First-principles data

When an O atom (bonded to 1 In, 1 Ga and 1 Zn; to 1 In, 1 Ga and 2 Zn without the defect; 2.72 Å from the defect) at interstitial H (charge +1; as a hydroxyl; nearest metals Zn at 2.5 Å, In at 2.6 Å, Ga at 3.0 Å, In at 3.0 Å and In at 3.2 Å) in amorphous-phase InGaZnO₄ is calculated with r2SCAN (remark: not checked against measurements; a learned potential made the glass; includes a lasting rearrangement of the glass; without the cell's charged background, about 0.2 eV higher per unit of positive charge; with the core hole its sign may differ), the initial-state O 1s core-level shift (CLS) from the mean O binding energy in the defect-free film is -0.42 eV and the O 1s binding energy shift in the initial-state approximation, relative to the same atom without the defect is -0.54 eV.